DFT results

We ran DD-r2SCANH on SNF (P4̄2₁c) (at 2 GPa) and found that its calculated minimum vertical band gap is 6.683 eV.